DFT results

Ge1 O6 Si2 (space group C222) by GGA-PBE (remark: doubtful) → hole mass (harmonic mean over directions) 2.854 m_e